amorphous Al$_{2}$O$_{3}$ with 7.2 OH per 100 Å² of surface, reaction O-H* + Mo(PhEt)2 → O-Mo(PhEt)(PhEt·H)* (Mo(PhEt)2 = bis(ethylbenzene)molybdenum) at a full inhibitor layer of (dimethylamino)trimethylsilane (bound by SiMe3(NMe2) + H* → SiC3H9* + C2H7N; 2.7 per nm²), less one molecule per cell,, supercell area 1.11 nm², p$_{gas}$ = 10 Pa
functional: transition-state theory on r2SCAN+rVV10
remark: not checked against measurements; crowded by its periodic images; one patch of a glass that a learned potential made; the product can fall back, so it assumes a further step that takes 1 s; the slab has a lower form; with estimated vibrations
log10 of the net rate per site in s⁻¹, ignoring competing reactions (150 °C): -20.2
log10 of the net rate per site in s⁻¹, ignoring competing reactions (250 °C): -19.4
log10 of the net rate per site in s⁻¹, ignoring competing reactions (350 °C): -18.9

clean (0001) facet of Ru, reaction Ru(C6H6)(chd) → Ru(chd)* + C6H6* (Ru(C6H6)(chd) = (benzene)(1,3-cyclohexadiene)ruthenium) at a full inhibitor layer of butanethiol (bound by BuSH → C4H9S* + ½ H2; 5.7 per nm²), supercell area 1.57 nm², p$_{gas}$ = 10 Pa
functional: transition-state theory on r2SCAN+rVV10
remark: not checked against measurements; a surface atom is drawn up, over an unknown barrier; from a constrained structure, not a true saddle; the final products' energy is unknown; the top may be a constrained point on the way into the layer; with estimated vibrations
log10 of the net rate per site in s⁻¹, ignoring competing reactions (150 °C): -80.8
log10 of the net rate per site in s⁻¹, ignoring competing reactions (250 °C): -65.6
log10 of the net rate per site in s⁻¹, ignoring competing reactions (350 °C): -55.3

pristine TiN(100), reaction SiMe3(NMe2) → SiMe3* + NMe2* (SiMe3(NMe2) = (dimethylamino)trimethylsilane), supercell area 1.16 nm², p$_{gas}$ = 10 Pa
functional: transition-state theory on optB88-vdW//r2SCAN+rVV10
remark: r2SCAN+rVV10 missed its lab check on sticking probabilities; the product can fall back, so it assumes a further step that takes 1 s; with estimated vibrations
log10 of the net rate per site in s⁻¹, ignoring competing reactions (150 °C): -10.8
log10 of the net rate per site in s⁻¹, ignoring competing reactions (250 °C): -11.9
log10 of the net rate per site in s⁻¹, ignoring competing reactions (350 °C): -12.6
log10 of the net rate per site in s⁻¹, ignoring competing reactions (450 °C): -13.0

methylated a-SiO$_{2}$ (SiOCH model) with 2.8 Si-CH$_{3}$ and 1.4 OH per nm², reaction [C4H9O3P]H* + RuCp2 → [C4H9O3P]Ru(C5H5)* + CpH (RuCp2 = bis(cyclopentadienyl)ruthenium) at a full inhibitor layer of butylphosphonic acid (bound by BuPO3H2 + OH* → PC4H10O3* + H2O; 0.7 per nm²), supercell area 1.45 nm², p$_{gas}$ = 10 Pa
functional: transition-state theory on r2SCAN+rVV10
remark: not checked against measurements; one patch of a glass that a learned potential made; the slab may have a lower form; with estimated vibrations
log10 of the net rate per site in s⁻¹, ignoring competing reactions (150 °C): -17.1
log10 of the net rate per site in s⁻¹, ignoring competing reactions (250 °C): -13.9
log10 of the net rate per site in s⁻¹, ignoring competing reactions (350 °C): -11.7

amorphous HfO2 with 6.7 OH per nm², reaction O-[C4H12NSi]* + Hf(MeCp)2Me2 → O-Hf(MeCp)2Me* + [C4H12NSi]Me (Hf(MeCp)2Me2 = dimethylbis(methylcyclopentadienyl)hafnium) at a full inhibitor layer of bis(dimethylamino)dimethylsilane (bound by SiMe2(NMe2)2 + H* → SiC4H12N* + C2H7N; 1.7 per nm²), less one molecule per cell,, 1.19 nm² cell, gas at 10 Pa
functional: transition-state theory on r2SCAN+rVV10
remark: not checked against measurements; an unconfirmed saddle; one patch of a glass that a learned potential made; other bonds change too; with estimated vibrations
log10 of the net rate per site in s⁻¹, ignoring competing reactions (150 °C): -23.2
log10 of the net rate per site in s⁻¹, ignoring competing reactions (250 °C): -19.1
log10 of the net rate per site in s⁻¹, ignoring competing reactions (350 °C): -16.5

clean C54-TiSi$_{2}$(001) surface, reaction MoCp2H2 → MoH(C5H5)2* + H* (MoCp2H2 = bis(cyclopentadienyl)dihydridomolybdenum), supercell area 1.57 nm², p$_{gas}$ = 10 Pa
functional: transition-state theory on r2SCAN+rVV10
remark: this method missed its lab check on sticking probabilities; a higher saddle may lie on the way; a structure isn't fully relaxed; assumes that the H is carried off; the adsorbed molecule has a nearly broken bond; the slab has a lower form
log10 of the net rate per site in s⁻¹, ignoring competing reactions (150 °C): 4.2
log10 of the net rate per site in s⁻¹, ignoring competing reactions (250 °C): 4.2
log10 of the net rate per site in s⁻¹, ignoring competing reactions (350 °C): 4.1
log10 of the net rate per site in s⁻¹, ignoring competing reactions (450 °C): 4.1

clean (110) facet of W, reaction [S]* + HfCp(NMe2)3 → NMe2* + [S]Hf(C5H5)(NMe2)2* (HfCp(NMe2)3 = (cyclopentadienyl)tris(dimethylamido)hafnium) at a full inhibitor layer of butanethiol (bound by BuSH → C4H9* + S* + ½ H2; 2.7 per nm²), supercell area 1.48 nm², p$_{gas}$ = 10 Pa
functional: transition-state theory on rev-vdW-DF2//r2SCAN+rVV10
remark: not checked against measurements; from a constrained structure, not a true saddle; the product can fall back, so it assumes a further step that takes 1 s; with estimated vibrations
log10 of the net rate per site in s⁻¹, ignoring competing reactions (150 °C): -27.2
log10 of the net rate per site in s⁻¹, ignoring competing reactions (250 °C): -25.8
log10 of the net rate per site in s⁻¹, ignoring competing reactions (350 °C): -24.9

amorphous Si3N4 with 4.3 NH2 and 4.3 NH per nm², reaction N-H* + Ru(EtCp)(dmpd) → N-Ru(EtCp)* + Hdmpd (Ru(EtCp)(dmpd) = (2,4-dimethylpentadienyl)(ethylcyclopentadienyl)ruthenium) at a full inhibitor layer of acetic acid (bound by AcOH + NH2* → C2H3O2* + NH3; 4.3 per nm²), 1.16 nm² cell, gas at 10 Pa
functional: transition-state theory on rev-vdW-DF2//r2SCAN+rVV10
remark: not checked against measurements; from a constrained structure, not a true saddle; its edge-sharing tetrahedra may be unusually reactive; one patch of a glass that a learned potential made; the slab has a lower form; with estimated vibrations
log10 of the net rate per site in s⁻¹, ignoring competing reactions (150 °C): -27.9
log10 of the net rate per site in s⁻¹, ignoring competing reactions (250 °C): -22.7
log10 of the net rate per site in s⁻¹, ignoring competing reactions (350 °C): -19.2